DFT results

zinc-blende GaAs (space group F-43m), Fe on Ga's site, in its lowest form at each charge
functional: DD-r2SCAN
isotropic principal value of the elastic dipole (positive if it expands the crystal) (charge 0): -0.1 eV

Co (space group Fm-3m), Zr on Co's site
functional: DFT-PBEsol
remark: the same calculation in RPBE missed its lab check
isotropic principal value of the elastic dipole (positive if it expands the crystal): 13.0 eV

columbium, substitutional W atom
functional: DFT-r2SCAN
remark: the same calculation in PBEsol missed its lab check
isotropic principal value of the elastic dipole (positive if it expands the crystal): -2.8 eV

zincblende zinc(II) sulfide (space group #216), Au atom occupying a Zn lattice site, minimum-energy configuration at every charge state
functional: DD-r2SCAN
remark: not checked against measurements
isotropic principal value of the elastic dipole (positive if it expands the crystal) (charge -1, Fermi level at the valence band top): 2.7 eV